{"formula": "B2PAs", "sg": "I-42d", "case": "(110) surface, 11.5 Å film", "xc": "GGA-PBEsol", "ionization potential (IP) [eV]": 5.4}
{"formula": "AlZn4Ti5", "sg": "P4/mmm", "xc": "HSE06 hybrid DFT", "remark": "doubtful: it includes the strain energy of another functional's geometry", "enthalpy of formation [eV atom⁻¹]": -0.3}
{"formula": "Y8GeP3Te4", "sg": "R-3m", "case": "Br dopant on a Te site (site 1 of 2), 1-in-8 replacement", "xc": "r2SCAN meta-GGA", "substitution energy [eV]": 0.3}
{"formula": "AlTa2HfC2", "sg": "P63/mmc", "case": "B dopant on a C site, 1-in-16 replacement", "xc": "HSE06 hybrid DFT", "substitution energy [eV]": 0.6}
{"formula": "NiRu2B2", "sg": "P4/mbm", "case": "neutral B vacancy, 40-atom cell, chemical potentials of the pure elements", "xc": "r2SCAN meta-GGA", "formation enthalpy [eV]": 0.6}
{"formula": "SnCu2Sc2", "sg": "P4/mbm", "xc": "HSE12s", "mean density of states in a window of roughly ±0.2 eV centred on E_F [states/eV per atom]": 0.331}
{"formula": "Y2GeSb", "sg": "Cmcm", "xc": "GGA-PBEsol", "mean density of states in a window of roughly ±0.2 eV centred on E_F [states/eV per atom]": 0.351, "Voigt–Reuss–Hill shear modulus [GPa]": 41.03, "Hill-averaged Young's modulus [GPa]": 103.1, "Voigt-Reuss-Hill Poisson ratio ν_VRH": 0.256, "longitudinal sound velocity v_l (polycrystalline) [km s⁻¹]": 4.534, "speed of sound (shear waves, polycrystal) [km s⁻¹]": 2.595}
{"formula": "Ca2Al2O5", "sg": "Ima2", "case": "Y substituting for Ca, 1 in 8", "xc": "r2SCAN meta-GGA", "substitution energy [eV]": 0.8}
{"formula": "Cs5F4Cl", "sg": "C2/m", "xc": "r2SCAN meta-GGA", "m_e* [m_0]": 0.42}
{"formula": "Au2IrSc", "sg": "P4/mmm", "case": "La dopant on a Sc site, 1-in-8 replacement", "xc": "GGA-PBEsol", "mean density of states in a window of roughly ±0.4 eV centred on E_F [states/eV per atom]": 0.191}
{"formula": "Mo5V4(110)", "sg": "C2/m", "case": "t_film = 11.2 Å", "xc": "GGA-PBEsol", "WF [eV]": 4.1}
{"formula": "PbSr3Sb2O", "sg": "I4mm", "xc": "GGA-PBEsol", "enthalpy of formation [eV atom⁻¹]": -1.3}